According to r²SCAN+rVV10, the etch step (*O)Si(OH)3 + H2O(g) → *OH + Si(OH)4(g) (H2O breaking the last Si-O back bond; once the site has reacted with 1 H2O) on (0001)-oriented α-quartz (SiO2) with 9.7 × 10¹⁴ geminal surface hydroxyls per cm² (1.44 nm² cell) has a calculated energy gap E_g of the thin slab with its surface states prior to the reaction of 6.31 eV and a calculated electronic band gap of the thin slab model at the end of the step, including surface states, with any evolved gas removed of 6.15 eV.

According to HSE06-D3(BJ)//r²SCAN+rVV10, the etch step (*Si)GeH2(OH) → *Si(OH) + GeH2(g) (GeH2 leaving) on Si(111), with one H on each top Si atom (1.15 nm² cell) (remark: its k-points omit Γ, so the gap may be too wide) has a calculated energy gap E_g of the thin slab with its surface states prior to the reaction of 1.85 eV, an energy of the highest occupied state of the initial slab, referenced to vacuum of -5.58 eV, a pre-reaction lowest unoccupied energy level of the slab with respect to vacuum of -3.73 eV, a calculated electronic band gap of the thin slab model at the end of the step, including surface states, with any evolved gas removed of 1.84 eV, a highest occupied eigenvalue of the reacted slab, referenced to the vacuum level, with no gas-phase products present of -5.22 eV and a vacuum-aligned lowest unoccupied level of the product slab, free of gaseous products of -3.38 eV.

According to r²SCAN+rVV10, the etch step (*N)2(*NH)Si(NH2) + HF(g) → (*N)2SiF(NH2)···*NH2 (HF adding across the Si-N back bond (to *NH)) on Si3N4 (amorphous, surface NH2: 4.3 nm⁻², surface NH: 4.3 nm⁻²) (at the Si that starts bonded to N at 1.71, N at 1.71, N at 1.81 and N at 1.85 Å, 1.16 nm² cell) (remark: one patch of a glass that a learned potential made; one site of one small amorphous model; the surface is metastable, as it has a lower form) has a calculated energy gap E_g of the thin slab with its surface states prior to the reaction of 3.74 eV and a calculated E_g of the thin slab at the TS, surface states included of 4.06 eV.